Calculated properties

r2SCAN+rVV10 predicts that SSe3Ti3 (space group #8) has a largest atomic magnetic moment of 0.82 μB, a magnetization of 0.00 T, a spin polarization ratio at the Fermi energy (absolute value) of 0.00 % and an energy of the lowest non-ferromagnetic order relative to the ferromagnetic state of -5 meV per magnetic atom.
r2SCAN+rVV10 gives sulvanite Cu3NbTe4 (space group P-43m) an E_form of -0.33 eV atom⁻¹.
r2SCAN+rVV10 gives the (100) surface of B2 CuSc (space group #221) a surface energy γ of 1.93 J/m^2.
DFT-r2SCAN gives NbRh6Ti5 (space group #71) a ρ_calc of 8.87 g cm⁻³, a formation energy with respect to competing phases of -13 meV atom⁻¹, a cohesive energy of 6.00 eV atom⁻¹ and a total density of states (TDOS) at EF of 0.51 per eV per atom.